Simulation summary

Formula & Symmetry & Method & Unscreened Drude ħω_p [eV] & Minimum unscreened ħω_p over polarizations [eV] & Position of the lowest plasmon resonance [eV] & −ε_1/ε_2 at 633 nm & Solar absorptance at zero transmittance [%] & Visible transmittance T_vis at a film thickness of 10 nm [%] \\
\hline
CaCu2In3 & #63 & r2SCAN & 2.99 & 2.48 & 11.51 & 0.19 & 36 & 13 \\